Simulation summary

Compound & Symmetry & Case & Theory & Remark & Magnetic moment per atom [μ_B/atom] \\
\hline
CuCo$_{3}$W$_{2}$ & R$\bar{3}$m & fixed Nb$_{2}$Co$_{3}$Cu cell & AM05 & - & 0.31 \\
ZnCoHfSc & P4mm & ↑↓↑↓ spin stacking of (001) planes & r²SCAN & doubtful & 0.00 \\
Ni$_{3}$PtCo$_{2}$ & P3m1 & - & AM05 & - & 0.95 \\
Zn$_{3}$FeZr$_{2}$ & P6$_{3}$/mmc & - & r²SCAN & - & 0.04 \\
MnScGe & P4/nmm & - & HSE & - & 1.24 \\
GaCr & Fd$\bar{3}$m & fixed CrAl cell & HISS & - & 0.00 \\
CaUSi4 & Pmma & - & EV93 & not the ground state & 0.32 \\
AgCo$_{6}$Ni & P4/mmm & under 9 GPa pressure & GGA-PBEsol & - & 1.31 \\
Ag$_{2}$UBa$_{2}$S$_{5}$ & C2/m & - & GGA-PBEsol & - & 0.20 \\
Ti3Ag3Au & Cmcm & Cmcm order with 56% unlike pairs & GGA-PBEsol & - & 0.05 \\
VW$_{2}$Se$_{6}$ & C2/m & - & r2SCAN+rVV10 & - & 0.10 \\
Ni$_{4}$BaO$_{7}$ & P6$_{3}$/m & - & HSE & - & 0.33 \\
TbBa$_{2}$SbO$_{6}$ & Fm$\bar{3}$m & - & HSE & - & 0.60 \\
RhFeMnGe & F$\bar{4}$3m & -2.4% biaxial strain parallel to (111) & GGA-PBEsol & - & 1.01 \\
CaNiO2 & P4/mmm & at 4 GPa & GGA-PBEsol & doubtful & 0.11 \\
CrAsSe & Pca2$_{1}$ & ferromagnetic alignment & GGA-PBEsol & - & 1.00 \\
PtMnSi$_{2}$ & P2$_{1}$ & - & GGA-PBEsol & - & 0.26 \\
Ti3Au5 & P4/mmm & +0.75% shear strain between [001] and [100] & GGA-PBEsol & doubtful: the run may have ended in a false, metastable or unconverged electronic or spin state & 0.00 \\
IrBaSiO$_{6}$ & P312 & - & r²SCAN & - & 0.33 \\
α-oxygen & C2/m & - & PBEsol+SOC & - & 1.00 \\
GaAlMn$_{2}$ & P4/mmm & - & WC & - & 1.23 \\
CoMn$_{4}$Ta$_{5}$ & P4/mmm & under 16 GPa pressure & mBEEF & - & 0.17 \\
MnMoIr6 & P-6m2 & spins 120° spiral & GGA-PBEsol & - & 0.00 \\
MoCrTi$_{2}$ & P4/mmm & fixed V$_{2}$CrMo cell & r²SCAN & - & 0.58 \\